optB88-vdW run on Li2GeSSe2 (Imm2) finished: me* = 0.39 mₑ
r2SCAN run on LaLuCu2O2Te2 (P4mm) finished: me* = 1.30 mₑ
LDA run on NaAlO2 (P63/mmc) finished: me* = 0.35 mₑ
TASK run on KNa₂Cu₃P₂ (R-3m) finished: me* = 0.23 mₑ
r2SCAN run on Zn₂AlBiO₆ (R3) finished: me* = 0.27 mₑ
r2SCAN run on Sc₆GaN₇ (Immm) (remark: doubtful) finished: me* = 0.29 mₑ
HSE06 run on Mg2InNbO6 (R3) finished: me* = 1.13 mₑ
TASK run on Hg₂Zn₂Se₃Te (P-4m2) finished: me* = 0.08 mₑ